Simulation summary

[DFT-PBEsol] TiGeN2O (#9) (remark: without LO-TO splitting): top zone-centre optical mode = 875 cm^-1
[PET-OMAD-S (machine-learned potential)] CsRbPdSe2 (#44) (remark: without LO-TO splitting): top zone-centre optical mode = 231 cm^-1
[DFT-PBEsol] Nb2Co3Al (#194) (remark: without LO-TO splitting): top zone-centre optical mode = 455 cm^-1
[MACE-MPA-0+D3(BJ) (machine-learned potential)] BaSrSi (#216) (remark: without LO-TO splitting): top zone-centre optical mode = 176 cm^-1
[MACE-MPA-0 (machine-learned potential)] Mn2FeCo (#139) (remark: without LO-TO splitting): top zone-centre optical mode = 202 cm^-1
[PET-MAD-S 1.6 (machine-learned potential)] Ti2PtSi2 (P4/mbm) (remark: without LO-TO splitting): top zone-centre optical mode = 469 cm^-1
[DFT-PBEsol] CoNi2Al2 (R-3m) (remark: without LO-TO splitting): top zone-centre optical mode = 379 cm^-1
[DFT-PBEsol] BeHg2Te3 (#36) (remark: without LO-TO splitting): top zone-centre optical mode = 448 cm^-1